DFT results

Crystal; System; Method; Remark; Result
a-In-Zn-O (cation ratio In:Zn = 5:1); "O atom (bonded to 4 In; 3.90 Å from the defect) at an O vacancy (charge +2; the missing O was bonded to 4 In; nearest metals In at 2.3 Å, In at 2.7 Å, In at 2.7 Å, In at 2.8 Å and In at 3.4 Å)"; LAK on r2SCAN geometries; "such values missed their lab check; a learned potential made the glass"; electric quadrupole coupling constant C_Q of the O-17 nucleus -2.74 MHz
amorphous Ga2O3; "Ga atom (with a share of the trapped electrons; neighbours O at 1.85, 1.89 and 1.97 Å; nearest metal Ga at 2.44 Å; 5.19 Å from the defect) at interstitial H (charge -1; as a hydroxyl; nearest metals Ga at 2.4 Å, Ga at 2.5 Å, Ga at 2.6 Å, Ga at 2.6 Å and Ga at 2.9 Å)"; r2SCAN; "a learned potential made the glass; metals trap two of the electrons; includes a lasting rearrangement of the glass"; change in s-orbital occupation in the atomic sphere relative to the same atom in the defect-free structure 0.10